## K2Co(OH)6 in R-3
r2SCAN+U shifted to the HSE06 gap results
refractive index at 589 nm (E ⊥ c): 1.87
refractive index n in the crystallographic c direction at λ = 589 nm: 1.91

## K3PmTm2O6 in C2/m
r2SCAN shifted to the HSE06 gap results
refractive index at 589 nm normal to the ab plane: 1.78
refractive index along the a axis at 589 nm: 1.86
index of refraction along b at a wavelength of 589 nm: 1.86

## Ba2Sr(BO3)2 in C2/m
r2SCAN shifted to the HSE06 gap results
n(589 nm) at 14° from c: 1.73
index of refraction along b at a wavelength of 589 nm: 1.78
refractive index at 589 nm for light polarized at 16° to a: 1.80

## B2TeO6 in P21/c
r2SCAN shifted to the HSE06 gap results
n(589 nm) at 34° from c: 1.60
index of refraction along b at a wavelength of 589 nm: 1.64
refractive index at 589 nm for light polarized at 22° to a: 1.67

## Cs2PdI2Br4 in I4/mmm
r2SCAN+rVV10 shifted to the HSE06 gap results
refractive index at 589 nm (E ⊥ c): 2.49
refractive index n in the crystallographic c direction at λ = 589 nm: 1.93

## Rb3Bi3ZrS8 in R-3m
r2SCAN shifted to the HSE06 gap + spin-orbit coupling results
refractive index at 589 nm (E ⊥ c): 3.54
refractive index n in the crystallographic c direction at λ = 589 nm: 2.67

## FrLiMgSe2 in I-4m2
r2SCAN+rVV10 shifted to the HSE06 gap results
refractive index at 589 nm (E ⊥ c): 2.16
refractive index n in the crystallographic c direction at λ = 589 nm: 2.15

## GeSi in C2/m
r2SCAN shifted to the HSE06 gap results
index of refraction along b at a wavelength of 589 nm: 4.09
index of refraction at 589 nm approximately perpendicular to the bc-plane: 4.31
n(589 nm) at 3° from c: 4.86

## Ag3At2Cl in Imm2
r2SCAN shifted to the HSE06 gap + spin-orbit coupling results
refractive index along the a axis at 589 nm: 2.83
index of refraction along b at a wavelength of 589 nm: 2.85
refractive index n in the crystallographic c direction at λ = 589 nm: 2.59

## C6H6AgN3O4 in P21/c
r2SCAN+rVV10 shifted to the HSE06 gap results
index of refraction along b at a wavelength of 589 nm: 1.63
n(589 nm) at 14° from c: 1.73
refractive index at 589 nm for light polarized at 18° to a: 1.81

## Cs2RbPbBr5 in Immm
r2SCAN shifted to the HSE06 gap + spin-orbit coupling results
refractive index along the a axis at 589 nm: 2.08
index of refraction along b at a wavelength of 589 nm: 1.85
refractive index n in the crystallographic c direction at λ = 589 nm: 1.87

## Li5CuS3 in C2/c
r2SCAN shifted to the HSE06 gap results
refractive index n at 589 nm for polarisation normal to (100): 2.14
index of refraction along b at a wavelength of 589 nm: 2.17
refractive index n in the crystallographic c direction at λ = 589 nm: 2.20

## NiGa2Se4 in P-3m1
r2SCAN+rVV10 shifted to the HSE06 gap results
refractive index at 589 nm (E ⊥ c): 3.65
refractive index n in the crystallographic c direction at λ = 589 nm: 3.25

## Ba2ThS6 in P42/nmc
r2SCAN+rVV10 shifted to the HSE06 gap results
refractive index at 589 nm (E ⊥ c): 2.48
refractive index n in the crystallographic c direction at λ = 589 nm: 2.36

## Cs2Ag2CaBr6 in C2/m
r2SCAN+rVV10 shifted to the HSE06 gap results
n(589 nm) at 18° from c: 1.81
index of refraction along b at a wavelength of 589 nm: 1.84
refractive index at 589 nm for light polarized at 12° to a: 1.88

## AgV4O10 in P1
r2SCAN+U shifted to the HSE06 gap results
principal refractive index at 589 nm (3° from b): 2.13
principal refractive index at 589 nm (axis nearly normal to the ab plane): 2.57
refractive index n at 589 nm for polarisation normal to (100): 3.91